wurtzite InSb (space group P63mc) by HSE06 with spin-orbit coupling => band gap by HSE06 with spin-orbit coupling 0.10 eV, inversion energy by HSE06 (negative if inverted) 0.10 eV
Pb₃TeSe₂ (space group P3̄m1) by HSE06 with spin-orbit coupling => band gap by HSE06 with spin-orbit coupling 0.20 eV, inversion energy by HSE06 (negative if inverted) 0.23 eV
TlSbTe₂ (space group R3̄m) by HSE06 with spin-orbit coupling => band gap by HSE06 with spin-orbit coupling 0.00 eV, inversion energy by HSE06 (negative if inverted) 0.00 eV